Zr₂Te₃Cl₄ (Cm) by r2SCAN+D4 => calculated isolated monolayer bandgap 1.80 eV
rhombohedral bismuth selenide (R-3m) by r2SCAN+rVV10 => calculated isolated monolayer bandgap 1.21 eV
NbOBr2Cl (C2) by vdW-DF3-opt2 => calculated isolated monolayer bandgap 1.34 eV
NbHSe₂ (P6₃/mmc) by vdW-DF-cx => calculated isolated monolayer bandgap 2.10 eV
arsenic telluride (Cm) by r2SCAN+rVV10 => calculated isolated monolayer bandgap 1.92 eV
HfSCl (Pmmn) by r2SCAN+rVV10 => calculated isolated monolayer bandgap 0.00 eV
lithium fluorosulfonate (C2/m) by rev-vdW-DF2 => calculated isolated monolayer bandgap 6.00 eV
magnesium borohydride (P-3m1), orbitals: B H Mg by r2SCAN+rVV10 => calculated isolated monolayer bandgap 6.20 eV
LiPH₃Cl (Pc) by r2SCAN+rVV10 => calculated isolated monolayer bandgap 5.40 eV
matlockite-type calcium hydride bromide by r2SCAN+rVV10 => calculated isolated monolayer bandgap 4.68 eV
lanthanum oxyiodide (P4/nmm) by r2SCAN+D4 => calculated isolated monolayer bandgap 3.93 eV
RbKCl (R3m) by r2SCAN+rVV10 => calculated isolated monolayer bandgap 0.00 eV
NbS₂IBr (P-1) by r2SCAN+rVV10 => calculated isolated monolayer bandgap 1.78 eV
Pb₃(CO₃)₂F₂ (C2) by r2SCAN+rVV10 => calculated isolated monolayer bandgap 4.50 eV
gallium oxychloride (Pca2₁), orbitals: Cl Ga O by r2SCAN+D4 => calculated isolated monolayer bandgap 3.68 eV
zirconium phosphite (P-3m1) by r2SCAN+D4 => calculated isolated monolayer bandgap 4.97 eV
CdGaS2Cl (P3m1) by vdW-DF-cx => calculated isolated monolayer bandgap 1.04 eV
TaTcO₄Cl₄ (Amm2) by vdW-DF3-opt2 => calculated isolated monolayer bandgap 1.19 eV
W2O4NCl (Pm) by r2SCAN+D4 => calculated isolated monolayer bandgap 0.73 eV
LiOH·H2O (Cmc21) by optB86b-vdW => calculated isolated monolayer bandgap 4.15 eV
Pb₂BeO₃ (R32) by r2SCAN+rVV10 => calculated isolated monolayer bandgap 4.07 eV
cobalt ditelluride (P-3m1) by r2SCAN+rVV10 => calculated isolated monolayer bandgap 0.00 eV
CsRbCl (P4/nmm) by r2SCAN+rVV10 => calculated isolated monolayer bandgap 0.00 eV
TlBiO₂ (P4/nmm) by r2SCAN+rVV10 => calculated isolated monolayer bandgap 1.28 eV
Y2H5Cl (R3m) by r2SCAN+D4 => calculated isolated monolayer bandgap 1.14 eV
Bi3Al2Te3I2Br7 (Cm) by rev-vdW-DF2 => calculated isolated monolayer bandgap 0.61 eV
Ta3SI4Br3 (P3m1) by r2SCAN+D3 => calculated isolated monolayer bandgap 0.91 eV
PdSeS (P2₁2₁2₁) by r2SCAN+rVV10 => calculated isolated monolayer bandgap 1.55 eV